{"compound": "aqueous complex formation ([Zn(H2O)6]^2+ + C6H5O3^- = [Zn(C6H5O3)(H2O)4]^+ + 2 H2O)", "system": "ligand, in any protonation state: maltolate", "method": "ωB97M-V/SMD//B3LYP-D4 with no outer waters", "remark": "this method missed its lab check; the method's mean absolute error on like measurements is 8.1 log units", "log10 of the association constant at 25 °C": 14.9, "standard Gibbs free energy of reaction at 25 °C [kJ/mol]": -84.8}
{"compound": "reaction [Cu(H2O)4]⁺ + C7H5N2⁻ ⇌ [Cu(C7H6N2)(OH)] + 3 H2O in aqueous solution", "system": "ligand, in any protonation state: benzimidazole", "method": "r2SCAN-D4/SMD//B3LYP-D4 with 12 explicit outer waters", "remark": "the same calculation in ωB97M-V/SMD missed its lab check; the method's mean absolute error on like measurements is 1.9 log units", "log10 of the association constant at 25 °C": 10.6}
{"compound": "aqueous-phase ligand exchange [Ni(H2O)6]²⁺ + CN⁻ → [Ni(CN)(H2O)5]⁺ + H2O", "system": "ligand, in any protonation state: cyanide", "method": "ωB97M-V/SMD//B3LYP-D4 with no outer waters", "remark": "this method missed its lab check; the method's mean absolute error on like measurements is 8.1 log units", "log10 of the association constant at 25 °C": 12.0, "standard Gibbs free energy of reaction at 25 °C [kJ/mol]": -68.3}
{"compound": "ligand substitution [La(H2O)9]³⁺ + C5H7O2⁻ → [La(C5H7O2)(H2O)7]²⁺ + 2 H2O in water", "system": "ligand, in any protonation state: acetylacetonate", "method": "PBE0-D3(BJ)/SMD//B3LYP-D4 with no outer waters", "remark": "the same calculation in ωB97M-V/SMD missed its lab check; the method's mean absolute error on like measurements is 8.8 log units", "log10 of the association constant at 25 °C": 12.0}
{"compound": "aqueous complex formation ([Ca(H2O)8]^2+ + H3SiO4^- = [Ca(H3SiO4)(H2O)6]^+ + 2 H2O)", "system": "ligand, in any protonation state: silicate", "method": "ωB97M-V/SMD//B3LYP-D4 with 12 explicit outer waters", "remark": "this method missed its lab check; the method's mean absolute error on like measurements is 1.8 log units", "log10 of the association constant at 25 °C": 2.3, "standard Gibbs free energy of reaction at 25 °C [kJ/mol]": -13.2}
{"compound": "the aqueous equilibrium [Mn(HO2)2(H2O)4]⁺ + HO2⁻ ⇌ [Mn(HO2)2(H2O2)(OH)(H2O)2] + H2O", "system": "ligand, in any protonation state: peroxide", "method": "ωB97M-V/SMD//B3LYP-D4 with no outer waters", "remark": "this method missed its lab check; the method's mean absolute error on like measurements is 8.1 log units", "log10 of the association constant at 25 °C": 13.5, "standard Gibbs free energy of reaction at 25 °C [kJ/mol]": -77.2}
{"compound": "aqueous complexation reaction [IrCl2(H2O)4]⁺ + Cl⁻ = [IrCl3(H2O)3]⁰ + H2O", "method": "PBE0-D3(BJ)/SMD//B3LYP-D4 with 12 explicit outer waters", "remark": "the same calculation in ωB97M-V/SMD missed its lab check; the method's mean absolute error on like measurements is 2.2 log units", "log10 of the association constant at 25 °C": 3.5}
{"compound": "reaction [Ca(H2O)9]²⁺ + F⁻ ⇌ [CaF(H2O)7]⁺ + 2 H2O in aqueous solution", "method": "LC-ωPBE-D3(BJ)/SMD//B3LYP-D4 with no outer waters", "remark": "the same calculation in ωB97M-V/SMD missed its lab check; the method's mean absolute error on like measurements is 8.8 log units", "log10 of the association constant at 25 °C": 15.1}
{"compound": "aqueous-phase ligand exchange [Ga(NO3)(H2O)5]²⁺ + NO3⁻ → [Ga(NO3)2(H2O)4]⁺ + H2O", "system": "ligand, in any protonation state: nitrate", "method": "ωB97M-V/SMD//B3LYP-D4 with 12 explicit outer waters plus a DLPNO-CCSD(T) correction found without them", "remark": "the same calculation in ωB97M-V/SMD missed its lab check; the method's mean absolute error on like measurements is 2.3 log units", "log10 of the association constant at 25 °C": 1.4}
{"compound": "ligand substitution [Ru(H2O)6]³⁺ + C9H6NO⁻ → [Ru(C9H6NO)(H2O)4]²⁺ + 2 H2O in water", "system": "ligand, in any protonation state: 8-hydroxyquinolinate", "method": "PBE0-D3(BJ)/SMD//B3LYP-D4 with 12 explicit outer waters", "remark": "the same calculation in ωB97M-V/SMD missed its lab check; the method's mean absolute error on like measurements is 2.2 log units", "log10 of the association constant at 25 °C": 21.3}
{"compound": "[Au(H2O)4]3+ + Cl- = [AuCl(H2O)3]2+ + H2O (aqueous)", "method": "LC-ωPBE-D3(BJ)/SMD//B3LYP-D4 with no outer waters", "remark": "the same calculation in ωB97M-V/SMD missed its lab check; the method's mean absolute error on like measurements is 8.8 log units", "log10 of the association constant at 25 °C": 27.3}
{"compound": "the aqueous equilibrium [Pb(H2O)6]²⁺ + C3H3N2⁻ ⇌ [Pb(C3H4N2)(OH)(H2O)2]⁺ + 3 H2O", "system": "ligand, in any protonation state: imidazole", "method": "ωB97M-V/SMD//B3LYP-D4 with 12 explicit outer waters", "remark": "this method missed its lab check; the method's mean absolute error on like measurements is 1.8 log units", "log10 of the association constant at 25 °C": 10.9, "standard Gibbs free energy of reaction at 25 °C [kJ/mol]": -62.4}
{"compound": "the aqueous equilibrium [Al(H2O)6]³⁺ + F⁻ ⇌ [AlF(H2O)5]²⁺ + H2O", "method": "r2SCAN-D4/SMD//B3LYP-D4 with 12 explicit outer waters", "remark": "the same calculation in ωB97M-V/SMD missed its lab check; the method's mean absolute error on like measurements is 1.9 log units", "log10 of the association constant at 25 °C": 5.9}
{"compound": "complexation equilibrium [Zn(H2O)6]²⁺ + SO4²⁻ ⇌ [Zn(SO4)(H2O)5] + H2O in water", "system": "ligand, in any protonation state: sulfate", "method": "LC-ωPBE-D3(BJ)/SMD//B3LYP-D4 with no outer waters", "remark": "the same calculation in ωB97M-V/SMD missed its lab check; the method's mean absolute error on like measurements is 8.8 log units", "log10 of the association constant at 25 °C": 9.5}
{"compound": "aqueous complex formation ([Pb(H2O)6]^2+ + H2PO4^- = [Pb(H2PO4)(H2O)4]^+ + 2 H2O)", "system": "ligand, in any protonation state: phosphate", "method": "r2SCAN-D4/SMD//B3LYP-D4 with no outer waters", "remark": "the same calculation in ωB97M-V/SMD missed its lab check; the method's mean absolute error on like measurements is 8.8 log units", "log10 of the association constant at 25 °C": 5.7}
{"compound": "aqueous complex formation ([Hg(H2O)6]^2+ + C5H7O2^- = [Hg(C5H7O2)(H2O)2]^+ + 4 H2O)", "system": "ligand, in any protonation state: acetylacetonate", "method": "ωB97M-V/SMD//B3LYP-D4 with 12 explicit outer waters", "remark": "this method missed its lab check; the method's mean absolute error on like measurements is 1.8 log units", "log10 of the association constant at 25 °C": 10.5, "standard Gibbs free energy of reaction at 25 °C [kJ/mol]": -60.0}
{"compound": "the aqueous equilibrium [CoF3(H2O)3] + F⁻ ⇌ [CoF4(H2O)2]⁻ + H2O", "method": "ωB97M-V/SMD//B3LYP-D4 with no outer waters", "remark": "this method missed its lab check; the method's mean absolute error on like measurements is 8.1 log units", "log10 of the association constant at 25 °C": 12.7, "standard Gibbs free energy of reaction at 25 °C [kJ/mol]": -72.6}
{"compound": "the aqueous equilibrium [Sc(H2O)7]³⁺ + C2H6O7P2²⁻ ⇌ [Sc(C2H6O7P2)(H2O)5]⁺ + 2 H2O", "system": "ligand, in any protonation state: 1-hydroxyethane-1,1-diphosphonate", "method": "PBE0-D3(BJ)/SMD//B3LYP-D4 with 12 explicit outer waters", "remark": "the same calculation in ωB97M-V/SMD missed its lab check; the method's mean absolute error on like measurements is 2.2 log units", "log10 of the association constant at 25 °C": 11.4}
{"compound": "[Y(H2O)8]3+ + F- = [YF(H2O)7]2+ + H2O (aqueous)", "method": "DLPNO-CCSD(T)/CBS//B3LYP-D4 plus ωB97M-V/SMD solvation with no outer waters", "remark": "the same calculation in ωB97M-V/SMD missed its lab check; the method's mean absolute error on like measurements is 9.5 log units", "log10 of the association constant at 25 °C": 20.3}
{"compound": "H3SiO4⁻ binding to [Bi(H2O)8]³⁺ in water (giving [Bi(H3SiO4)(H2O)7]²⁺ + H2O)", "system": "ligand, in any protonation state: silicate", "method": "ωB97M-V/SMD//B3LYP-D4 with 12 explicit outer waters", "remark": "this method missed its lab check; the method's mean absolute error on like measurements is 1.8 log units", "log10 of the association constant at 25 °C": 6.1, "standard Gibbs free energy of reaction at 25 °C [kJ/mol]": -34.8}
{"compound": "complex formation equilibrium NH3 + [Ni(NH3)5(H2O)]²⁺ ⇌ [Ni(NH3)6]²⁺ + H2O in aqueous medium", "method": "PBE0-D3(BJ)/SMD//B3LYP-D4 with no outer waters", "remark": "the same calculation in ωB97M-V/SMD missed its lab check; the method's mean absolute error on like measurements is 8.8 log units", "log10 of the association constant at 25 °C": 2.3}
{"compound": "[In(H2O)6]³⁺(aq) + C6H4O2²⁻(aq) ⇌ [In(C6H4O2)(H2O)4]⁺(aq) + 2 H2O", "system": "ligand, in any protonation state: catecholate", "method": "LC-ωPBE-D3(BJ)/SMD//B3LYP-D4 with no outer waters", "remark": "the same calculation in ωB97M-V/SMD missed its lab check; the method's mean absolute error on like measurements is 8.8 log units", "log10 of the association constant at 25 °C": 39.2}
{"compound": "the aqueous equilibrium [Cd(H2O)7]²⁺ + C5H7O2⁻ ⇌ [Cd(C5H7O2)(H2O)4]⁺ + 3 H2O", "system": "ligand, in any protonation state: acetylacetonate", "method": "PBE0-D3(BJ)/SMD//B3LYP-D4 with 12 explicit outer waters", "remark": "the same calculation in ωB97M-V/SMD missed its lab check; the method's mean absolute error on like measurements is 2.2 log units", "log10 of the association constant at 25 °C": 8.0}
{"compound": "Cl⁻ coordination to aqueous [PtCl5(H2O)]⁻ that releases H2O and forms [PtCl6]²⁻", "method": "r2SCAN-D4/SMD//B3LYP-D4 with 12 explicit outer waters", "remark": "the same calculation in ωB97M-V/SMD missed its lab check; the method's mean absolute error on like measurements is 1.9 log units", "log10 of the association constant at 25 °C": -1.6}
{"compound": "NCS⁻ binding to [Ru(H2O)6]³⁺ in water (giving [Ru(NCS)(H2O)5]²⁺ + H2O)", "system": "ligand, in any protonation state: thiocyanate", "method": "r2SCAN-D4/SMD//B3LYP-D4 with no outer waters", "remark": "the same calculation in ωB97M-V/SMD missed its lab check; the method's mean absolute error on like measurements is 8.8 log units", "log10 of the association constant at 25 °C": 18.0}
{"compound": "aqueous equilibrium [Ce(H2O)9]⁴⁺ + C4H4O6²⁻ ⇌ [Ce(C4H4O6)(H2O)6]²⁺ + 3 H2O", "system": "ligand, in any protonation state: L-tartrate", "method": "ωB97M-V/SMD//B3LYP-D4 with no outer waters", "remark": "this method missed its lab check; the method's mean absolute error on like measurements is 8.1 log units", "log10 of the association constant at 25 °C": 24.6, "standard Gibbs free energy of reaction at 25 °C [kJ/mol]": -140.3}
{"compound": "aqueous-phase ligand exchange [Cu(H2O)6]²⁺ + C7H5O2⁻ → [Cu(C7H5O2)(H2O)5]⁺ + H2O", "system": "ligand, in any protonation state: benzoate", "method": "ωB97M-V/C-PCM//B3LYP-D4 with no outer waters", "remark": "the same calculation in ωB97M-V/SMD missed its lab check", "log10 of the association constant at 25 °C": 14.4}
{"compound": "aqueous-phase ligand exchange [In(C2O4)(H2O)4]⁺ + C2O4²⁻ → [In(C2O4)2(H2O)2]⁻ + 2 H2O", "system": "ligand, in any protonation state: oxalate", "method": "r2SCAN-D4/SMD//B3LYP-D4 with 12 explicit outer waters", "remark": "the same calculation in ωB97M-V/SMD missed its lab check; the method's mean absolute error on like measurements is 1.9 log units", "log10 of the association constant at 25 °C": 2.5}
{"compound": "C3H3N2⁻ binding to [Ru(H2O)6]³⁺ in water (giving [Ru(C3H4N2)(OH)(H2O)4]²⁺ + H2O)", "system": "ligand, in any protonation state: imidazole", "method": "ωB97M-V/SMD//B3LYP-D4 with 12 explicit outer waters", "remark": "this method missed its lab check; the method's mean absolute error on like measurements is 1.8 log units", "log10 of the association constant at 25 °C": 26.4, "standard Gibbs free energy of reaction at 25 °C [kJ/mol]": -150.9}
{"compound": "aqueous complex formation ([La(HO2)(H2O)7]^2+ + HO2^- = [La(HO2)2(H2O)5]^+ + 2 H2O)", "system": "ligand, in any protonation state: peroxide", "method": "LC-ωPBE-D3(BJ)/SMD//B3LYP-D4 with no outer waters", "remark": "the same calculation in ωB97M-V/SMD missed its lab check; the method's mean absolute error on like measurements is 8.8 log units", "log10 of the association constant at 25 °C": 8.0}
{"compound": "C6H5O⁻ binding to [Fe(H2O)6]³⁺ in water (giving [Fe(C6H5O)(H2O)5]²⁺ + H2O)", "system": "ligand, in any protonation state: phenolate", "method": "ωB97M-V/SMD//B3LYP-D4 with no outer waters", "remark": "this method missed its lab check; the method's mean absolute error on like measurements is 8.1 log units; a ligand is largely a radical, so the oxidation state is only formal", "log10 of the association constant at 25 °C": 22.5, "standard Gibbs free energy of reaction at 25 °C [kJ/mol]": -128.5}
{"compound": "aqueous-phase ligand exchange [Ni(H2O)6]²⁺ + CH3S⁻ → [Ni(CH3S)(H2O)5]⁺ + H2O", "system": "ligand, in any protonation state: methanethiolate", "method": "r2SCAN-D4/SMD//B3LYP-D4 with 12 explicit outer waters", "remark": "the same calculation in ωB97M-V/SMD missed its lab check; the method's mean absolute error on like measurements is 1.9 log units; a structure keeps a stray imaginary mode", "log10 of the association constant at 25 °C": 7.3}